compound & space group & case & expt. & method & calculated band gap Eg [eV] \\
\hline
As₂In₂SSeZn₂ & Pm & superlattice period 1 + 1 & - & HSE03 & 0.76 \\
T-YTaO4 & I41/a & - & YTaO4 (phase not stated): optical gap = 5.2 eV (luminescence excitation spectrum) & WC & 4.38 \\